Computed values

[LAK on r²SCAN geometries] amorphous InGaZnO4, O atom (bonded to 1 In, 1 Ga and 1 Zn; to 1 In, 2 Ga and 1 Zn without the defect; 2.78 Å from the defect) at an O vacancy holding one H (charge -1; as H on metal; the missing O was bonded to 3 In and 1 Ga; nearest metals In at 2.1 Å, In at 2.3 Å, Ga at 2.4 Å, In at 2.6 Å and Ga at 3.7 Å) (remark: such values missed their lab check; a learned potential made the glass; metals trap two of the electrons, and in HSE06 such forms are almost never as stable as charge +1): ¹⁷O quadrupole coupling C_Q (eQV_zz/h) = 4.07 MHz
[LAK on r²SCAN geometries] amorphous oxide with a metal composition of In:Ga:Zn = 2:1:2, O atom (bonded to 2 In and 1 Ga; to 2 In, 1 Ga and 1 Zn without the defect; 2.97 Å from the defect) at interstitial H (charge -1; as H on metal; nearest metals Ga at 1.7 Å, In at 1.9 Å, In at 3.0 Å, Ga at 3.0 Å and In at 3.2 Å) (remark: such values missed their lab check; a learned potential made the glass; usually not the lowest form at this charge): ¹⁷O quadrupole coupling C_Q (eQV_zz/h) = 2.32 MHz
[r²SCAN with semicore states] amorphous oxide with a metal composition of In:Ga:Zn = 1:3:6, O atom (bonded to 1 In and 3 Zn at 1.94 to 2.08 Å), sample 2, generated by quenching, no defect introduced (remark: such values missed their lab check; a learned potential made the glass): ¹⁷O quadrupole coupling C_Q (eQV_zz/h) = 1.37 MHz
[LAK on r²SCAN geometries] amorphous oxide with a metal composition of In:Ga:Zn = 10:1:1, O atom (bonded to 4 In at 2.16 to 2.32 Å), sample 2, generated by quenching, no defect introduced (remark: such values missed their lab check; a learned potential made the glass): ¹⁷O quadrupole coupling C_Q (eQV_zz/h) = 2.43 MHz
[DFT-r2SCAN] amorphous In-Ga-Zn oxide (In:Ga:Zn = 2:1:1), O atom (neighbours Ga at 1.80 Å (which has 4 O), In at 2.05 Å (6 O), In at 2.16 Å (6 O); 2.2 Å from the defect) at an O vacancy (charge +2; the missing O was bonded to 1 In and 2 Ga; nearest metals Ga at 2.3 Å, In at 2.5 Å, Ga at 2.6 Å, In at 3.1 Å and In at 3.6 Å) (remark: such values missed their lab check; a learned potential made the glass): ¹⁷O quadrupole coupling C_Q (eQV_zz/h) = 4.41 MHz, EFG tensor asymmetry = 0.59
[DFT-r2SCAN] amorphous oxide with a metal composition of In:Ga:Zn = 1:1:2, O atom (bonded to 2 In and 1 Zn; 3.18 Å from the defect) at interstitial H (charge -1; as a hydroxyl; nearest metals Zn at 2.4 Å, Zn at 2.4 Å, Zn at 2.5 Å, Ga at 2.8 Å and In at 3.0 Å) (remark: such values missed their lab check; a learned potential made the glass; it may ionize in a larger cell; metals trap two of the electrons, and in HSE06 such forms are almost never as stable as charge +1): ¹⁷O quadrupole coupling C_Q (eQV_zz/h) = 5.28 MHz, EFG tensor asymmetry = 0.45
[HSE06 on r²SCAN geometries] amorphous oxide with a metal composition of In:Ga:Zn = 4:2:3, O atom (bonded to 3 In; 2.37 Å from the defect) at interstitial H (charge +1; as a hydroxyl; nearest metals In at 2.6 Å, In at 2.7 Å, Zn at 2.9 Å, In at 3.2 Å and In at 3.3 Å) (remark: such values missed their lab check; a learned potential made the glass): ¹⁷O quadrupole coupling C_Q (eQV_zz/h) = 3.35 MHz
[LAK on r²SCAN geometries] amorphous Ga2O3, O atom (bonded to 3 Ga at 1.86 to 1.96 Å) (the lower in coupling of 2 such), sample 3, generated by quenching, no defect introduced (remark: such values missed their lab check; a learned potential made the glass): ¹⁷O quadrupole coupling C_Q (eQV_zz/h) = 4.56 MHz